DFT results

GeTe (No. 160), polar rhombohedral structure, in biaxial tension in (0001), equal strains in the plane, free along its normal / DFT-r2SCAN (remark: past the first instability in r2SCAN) / d(Ge–Te) of the most stretched bond at biaxial strain ε = 4% 2.876 Å / d(Ge–Te) of the most stretched bond at biaxial strain ε = 6% 2.907 Å / d(Ge–Te) of the most stretched bond at biaxial strain ε = 8% 2.937 Å / d(Ge–Te) of the most stretched bond at biaxial strain ε = 10% 2.966 Å / d(Ge–Te) of the most stretched bond at biaxial strain ε = 12% 2.996 Å / d(Ge–Te) of the most stretched bond at biaxial strain ε = 14% 3.036 Å